CsPrTeBr2 [Cmcm] | r2SCAN+rVV10 | calculated density: 4.84 g/cc
Mo8B16H [R3m], non-spin-polarized | r²SCAN | E_form: -0.39 eV atom⁻¹